Crystal, Case, Theory, Remark, Thermochemical threshold energy at 0 K [eV]
gas-phase dissociative ionization e⁻ + Mo(NtBu)2(OH)2 → Mo(NtBu)(OH)2⁺ + NtBu + 2 e⁻, -, PBE0-D3(BJ)//ωB97X-D3(BJ), not checked against measurements, 11.16
the gas-phase dissociative ionization e⁻ + AuCl(PF3) → AuCl + PF3⁺ + 2 e⁻, -, ωB97M-V//ωB97X-D3(BJ), not checked against measurements, 13.59
the gas-phase dissociative electron attachment e⁻ + RhH(CO)2 → RhH(CO)⁻ + CO, -, r2SCAN-D4//ωB97X-D3(BJ), not checked against measurements, 0.63
gas-phase dissociative electron attachment e⁻ + BHEt2 → BHEt⁻ + C2H5, -, CCSD(T)//ωB97X-D3(BJ), not checked against measurements; a ground state's spin is unsure, 4.05
gas-phase ion-pair formation e⁻ + Ta(allyl)Cl4 → TaCl4⁻ + allyl⁺ + e⁻, -, r2SCAN-D4//ωB97X-D3(BJ), not checked against measurements; a ground state's spin is unsure, 8.34
CClBr⁺ + H + 2e⁻ channel in electron ionization of gaseous CHClBr, -, B2GP-PLYP-D3(BJ)//ωB97X-D3(BJ), not checked against measurements, 12.54
electron-impact dissociative attachment of AgF₂ gas forming AgF and F⁻, -, r2SCAN-D4//ωB97X-D3(BJ), not checked against measurements, -0.83
gas-phase ion-pair dissociation e⁻ + SiFCl₂I → SiFClI⁺ + Cl⁻ + e⁻, -, B2GP-PLYP-D3(BJ)//ωB97X-D3(BJ), not checked against measurements, 8.86
HfF₂Cl⁺ + Cl + 2e⁻ channel in electron ionization of gaseous HfF₂Cl₂, -, CCSD(T)//ωB97X-D3(BJ), not checked against measurements, 13.22
the gas-phase dissociative ionization e⁻ + AlMe2(SiMe3) → AlMe2⁺ + SiMe3 + 2 e⁻, -, r2SCAN-D4//ωB97X-D3(BJ), not checked against measurements, 8.96
InCl₂(OH₂)⁺ + Cl + 2e⁻ channel in electron ionization of gaseous InCl₃(OH₂), -, PBE0-D3(BJ)//ωB97X-D3(BJ), not checked against measurements, 11.05
the gas-phase dissociative ionization e⁻ + W(iPr)F5 → W(iPr)F4 + F⁺ + 2 e⁻, -, B2GP-PLYP-D3(BJ)//ωB97X-D3(BJ), not checked against measurements, 21.67
gas-phase dissociative ionization e⁻ + NiH(dmap) → Ni(dmap) + H⁺ + 2 e⁻, dmap: 1-dimethylamino-2-propoxo, ωB97M-V//ωB97X-D3(BJ), not checked against measurements, 16.28
gas-phase dissociative electron attachment e⁻ + Si(OH)2(OEt) → Si(OH)(OEt) + OH⁻, -, B2GP-PLYP-D3(BJ)//ωB97X-D3(BJ), not checked against measurements, 1.66
reaction SiH₂(OH₂)(g) + e⁻ → SiH₂⁻(g) + H₂O⁺(g) + e⁻, -, B2GP-PLYP-D3(BJ)//ωB97X-D3(BJ), not checked against measurements, 12.00
gas-phase ion-pair dissociation e⁻ + SiFCl₂Br → SiFClBr⁺ + Cl⁻ + e⁻, -, PBE0-D3(BJ)//ωB97X-D3(BJ), not checked against measurements, 9.23
gas-phase ion-pair formation e⁻ + GeHEt → GeEt⁺ + H⁻ + e⁻, -, CCSD(T)//ωB97X-D3(BJ), not checked against measurements, 9.08
gas-phase ion-pair dissociation e⁻ + ScCl₃(AsH₃) → ScCl₂(AsH₃)⁺ + Cl⁻ + e⁻, -, ωB97M-V//ωB97X-D3(BJ), not checked against measurements, 7.97
gas-phase dissociative ionization e⁻ + CuCp(py) → Cu(py)⁺ + Cp + 2 e⁻, py: pyridine, ωB97M-V//ωB97X-D3(BJ), not checked against measurements, 8.64
gas-phase dissociative electron attachment e⁻ + W(O)Me2 → W(O)Me⁻ + CH3, -, B2GP-PLYP-D3(BJ)//ωB97X-D3(BJ), not checked against measurements; a ground state's spin is unsure, 1.96
the gas-phase ion-pair formation e⁻ + AlPhCl2 → AlCl2⁻ + Ph⁺ + e⁻, -, CCSD(T)//ωB97X-D3(BJ), not checked against measurements, 9.97
the gas-phase ion-pair formation e⁻ + Pt(MeCp)Me → PtMe⁻ + MeCp⁺ + e⁻, -, ωB97M-V//ωB97X-D3(BJ), not checked against measurements; a ground state's spin is unsure, 9.09
reaction PS(g) + e⁻ → P⁺(g) + S⁻(g) + e⁻, -, PBE0-D3(BJ)//ωB97X-D3(BJ), not checked against measurements, 12.94
gas-phase dissociative ionization e⁻ + GaMe(NiPr2) → Ga(NiPr2) + CH3⁺ + 2 e⁻, -, r2SCAN-D4//ωB97X-D3(BJ), not checked against measurements, 11.16
gas-phase dissociative ionization e⁻ + SiMe2(SH) → SiMe2⁺ + SH + 2 e⁻, -, B2GP-PLYP-D3(BJ)//ωB97X-D3(BJ), not checked against measurements, 10.53
gas-phase dissociative electron attachment e⁻ + InH(OtBu) → InH + OtBu⁻, -, B2GP-PLYP-D3(BJ)//ωB97X-D3(BJ), not checked against measurements, 0.18
the gas-phase dissociative electron attachment e⁻ + SbHBr2 → SbBr2 + H⁻, -, ωB97M-V//ωB97X-D3(BJ), not checked against measurements, 1.78
gas-phase dissociative ionization e⁻ + RuMeCl → RuMe⁺ + Cl + 2 e⁻, -, B2GP-PLYP-D3(BJ)//ωB97X-D3(BJ), not checked against measurements; a ground state's spin is unsure, 11.06
gas-phase dissociative electron attachment e⁻ + SnMe3(CH2tBu) → SnMe2(CH2tBu) + CH3⁻, -, r2SCAN-D4//ωB97X-D3(BJ), not checked against measurements, 2.79
the gas-phase dissociative ionization e⁻ + FeCl(CO)2 → FeCl(CO) + CO⁺ + 2 e⁻, -, ωB97M-V//ωB97X-D3(BJ), not checked against measurements; a ground state's spin is unsure, 14.97
gas-phase electron-impact dissociative ionization YCl₂Br + e⁻ → Cl⁺ + YClBr + 2e⁻, -, ωB97M-V//ωB97X-D3(BJ), not checked against measurements, 18.34
electron-impact dissociative attachment of BCl₃(NH₃) gas forming BCl₂(NH₃) and Cl⁻, -, PBE0-D3(BJ)//ωB97X-D3(BJ), not checked against measurements, 1.36